First-principles data

DFT-PBEsol run on NaSrTeI [R3m] finished: lowest optical phonon at the zone centre (negative if imaginary) = 58.04 cm⁻¹, mean electronic relative permittivity = 4.630, mean lattice thermal conductivity at 300 K = 0.908 W/(m K), lattice thermal conductivity across the c axis at 300 K = 1.081 W/(m K), lattice thermal conductivity along the c axis at 300 K = 0.563 W/(m K), mean lattice thermal conductivity at 300 K with a single isotope of each element = 0.910 W/(m K)